Crystal, Symmetry, Case, measured, Method, Remark, Result
"as-grown Si:B (B concentration 10^18.6 cm⁻³, growth at 900 °C)", -, -, -, VASP (PBEsol with hybrid band edges), -, log10 of the p-type carrier density in 1/cm³ 18.60; log10 of the solid solubility limit in atoms/cm³ 19.36; supersaturation expressed as a chemical potential difference -0.293 eV
monoclinic B3Ni4, -, -, "B3Ni4 (orthorhombic, Pnma): formation enthalpy = -179.1 kJ/mol (298 K)", r²SCAN, -, E_f -0.3 eV/atom
PaTc, "Pm-3m, cubic", -, -, PBE, -, crystal density 13.43 g/cm^3; atomisation energy per atom 7.07 eV/atom; DOS at EF 1.33 per eV per atom
ThIr, Cmcm, (001) surface, -, r²SCAN, "on (001), nearest to Ir and Th", r2SCAN final-state (FS) energy of CH4 split into neighbouring adsorbates 0.02 eV